At the r²SCAN level, a Ga dangling bond (backed by three N) with added H near the interface of SiO2 on the polar faces of Al0.25Ga0.75N (0.5 Å into the Al0.25Ga0.75N from interface 1, the metal face, (0001), of Al0.25Ga0.75N against SiO2) (remark: one site in one model; a lower structure may be missing; not checked against measurements) shows a binding energy (positive if bound) relative to interstitial H 4.8 Å into the Al0.25Ga0.75N (Fermi level at mid-gap of Al0.25Ga0.75N) of 1.00 eV and a binding energy (positive if bound) relative to interstitial H 4.8 Å into the Al0.25Ga0.75N (Fermi level at the CBM of Al0.25Ga0.75N) of 2.34 eV.